Calculated properties

formula & system & functional & remark & oxygen-17 quadrupolar coupling C_Q [MHz] \\
\hline
amorphous InGaZnO4 & O atom (bonded to 1 Ga and 2 Zn; 3.68 Å from the defect) at an O vacancy (charge +2; the missing O was bonded to 2 Ga and 1 Zn; nearest metals Ga at 2.3 Å, Zn at 2.6 Å, Ga at 3.0 Å, Ga at 3.4 Å and Zn at 3.4 Å) & LAK on r2SCAN geometries & such values missed their lab check; a learned potential made the glass & 4.99 \\